DFT results

## monoclinic LiAl(SeO4)2 (#12)
r2SCAN results
elastic shear modulus: 40 GPa
Young's modulus: 93 GPa